Q: What does r2SCAN meta-GGA give for Cd6S5Se (#47)?
A: The lattice parameter a is 3.883 Å, the lattice parameter b is 5.496 Å and the c-axis lattice parameter is 11.66 Å.

Q: What does HISS give for AuSe6Br2 (#2) (remark: doubtful: the average over energy may be far from the value at the Fermi level itself, and can even change the other way)?
A: The near-Fermi-level density of states (DOS, window half-width ≈ 0.4 eV) is 0.283 states/eV per atom.

Task: estimate the DFT (PBEsol) result for Pt3Mn2Ti (#65) (remark: not the ground state).
Answer: longitudinal sound velocity vl (polycrystalline) 4.575 km s⁻¹, polycrystalline transverse sound velocity 2.455 km s⁻¹ and Debye temperature (elastic) 336.1 K

Task: estimate the r2SCAN+D3(BJ)-ATM result for a nitrogen dopant on an oxygen site (next to 2 Al and 1 Ru) in AlRuO4 (#14) (1 of 24 replaced) (remark: doubtful: it includes the strain energy of another functional's geometry).
Answer: ΔE_sub 3.76 eV

Task: estimate the DFT (PBEsol) result for a neutral Ga vacancy (4-fold site) in Ca2InGa3Al4 (P-4m2) (40-atom cell).
Answer: near-Fermi-level density of states (DOS, window half-width ≈ 0.4 eV) 0.301 states/eV per atom

Task: estimate the HSE06 hybrid DFT result for the neutral sulfur vacancy in a sheet of Hf3S2SeTe3 (36-atom host supercell) (remark: doubtful: the k-mesh, or the interpolation on it, may be too coarse).
Answer: ionization potential 4.51 eV

Q: What does r2SCAN meta-GGA give for Co2NiCuAl4 (Amm2)?
A: The lattice parameter a is 4.080 Å, the lattice parameter b is 5.623 Å and the c-axis lattice parameter is 8.212 Å.

Task: estimate the r2SCAN+rVV10 result for Ni2ScLaSi2(11-20) surface (#164) (4.1 Å slab).
Answer: specific surface energy 1.70 J/m²

Q: What does SOGGA give for a chlorine dopant on a fluorine site in WLiF6 (#225) (1 of 24 replaced) (remark: doubtful: it includes the strain energy of another functional's geometry)?
A: The ΔE_sub is 2.31 eV.

Task: estimate the r2SCAN meta-GGA result for Mg2SeTe (R3m).
Answer: cell volume per atom 29.9 Å³ per atom

Task: estimate the r2SCAN meta-GGA result for an aluminum dopant on a zinc site (site 3 of 4) in Zn5Hg3Te8 (#8) (1 of 10 replaced).
Answer: lattice parameter a 15.38 Å, lattice parameter b 8.917 Å, c-axis lattice parameter 7.756 Å, average distance from the impurity site to the 4 nearest atoms 2.648 Å and relative variation of the volume per atom 1.213 %

Task: estimate the HSE06 hybrid DFT result for HgMgTe2(11-20) surface (#156) (6.9 Å slab).
Answer: calculated minimum direct band gap 2.349 eV

Q: What does PET-OMAD-S (machine-learned potential) give for the neutral iridium vacancy (site 1 of 2) in Ir3B2 (#43) (30-atom supercell, B-rich conditions)?
A: The formation energy is 1.55 eV.

Q: What does r2SCAN meta-GGA give for Sn substituting for As in Sc5As4S (I4/m) (1 in 16)?
A: The ΔE_sub is 2.51 eV.

Task: estimate the r2SCAN meta-GGA result for Ag2Pt(1 0 0) surface (#10) (13.9 Å slab).
Answer: specific surface energy 1.08 J/m²

Q: What does r2SCAN+D3(BJ) give for a vanadium dopant on a copper site in stannite-type SnCdCu2Se4 (1 of 8 replaced) (remark: doubtful: it includes the strain energy of another functional's geometry)?
A: The ΔE_sub is 0.41 eV.

Task: estimate the DFT (PBEsol) result for a sulfur dopant on a phosphorus site (site 1 of 2) in SrP (#189) (1 of 18 replaced).
Answer: ΔE_sub -0.68 eV

Q: What does PET-OMat-S (machine-learned potential) give for Mo substituting for Cr in Sc2CrH6 (Fm-3m) (1 in 4)?
A: The ΔE_sub is 0.55 eV.

Q: What does HSE06 hybrid DFT give for the neutral indium vacancy (next to 2 Cl and 4 I) in In4ClI3 (#65) (pure-element reservoirs, 32-atom supercell) (remark: doubtful: it includes the strain energy of another functional's geometry)?
A: The formation energy is 0.82 eV.

Q: What does OFR2 give for AlAg2Sc2(1 1 0) surface (#65) (8.4 Å slab)?
A: The work function Φ is 3.28 eV.

Task: estimate the r2SCAN meta-GGA result for the (11-20) surface of NbPtGe (P-6m2) (8.6 Å film).
Answer: near-Fermi-level density of states (DOS, window half-width ≈ 0.2 eV) 0.520 states/eV per atom

Q: What does DFT (PBEsol) give for the (110) surface of Pd5Ag4Zn (P4/mmm) (6.0 Å film)?
A: The near-Fermi-level density of states (DOS, window half-width ≈ 0.2 eV) is 0.576 states/eV per atom.

Q: What does DFT (PBEsol) give for ZnPt2Sc(1 0 0) surface (#119) (5.7 Å slab)?
A: The specific surface energy is 1.93 J/m².

Q: What does BLYP give for the (11-20) surface of Ti2TaNbC3 (R3m) (6.2 Å film)?
A: The near-Fermi-level density of states (DOS, window half-width ≈ 0.2 eV) is 0.663 states/eV per atom.

Task: estimate the AM05 result for RhNi2Cr (#123).
Answer: magnetic moment per atom 0.36 μB/atom

Q: What does rev-vdW-DF2 give for Ga3Y10As3 (#189) (remark: doubtful: it includes the strain energy of another functional's geometry)?
A: The heat of formation is -0.89 eV/atom.

Task: estimate the DFT (PBEsol) result for Li6Co4Ti5Hf (#38).
Answer: calculated electronic band gap 0.00 eV

Task: estimate the TM result for Sc2Rh3Ga (P-3m1).
Answer: calculated electronic band gap 0.00 eV

Task: estimate the r2SCAN+D3(BJ) result for Ga3AlTeSeS2 (#8).
Answer: median energy of optical transitions 5.306 eV and mixing enthalpy with respect to Cm Ga4TeSeS2 and Cm Al4TeSeS2 -28.44 meV/atom

Q: What does r2SCAN+rVV10 give for a copper dopant on a platinum site (site 2 of 4) in SnPt9Zr2 (#123) (1 of 18 replaced) (remark: doubtful: it includes the strain energy of another functional's geometry)?
A: The ΔE_sub is 1.15 eV.

Task: estimate the HSE06 hybrid DFT result for the (11-20) surface of Nb10Ge7 (P-31m) (7.8 Å film).
Answer: work function Φ 4.04 eV

Q: What does DFT (PBEsol) give for an arsenic dopant on a nitrogen site (site 3 of 3) in ZrHf3N3 (#160) (1 of 12 replaced)?
A: The near-Fermi-level density of states (DOS, window half-width ≈ 0.4 eV) is 0.437 states/eV per atom.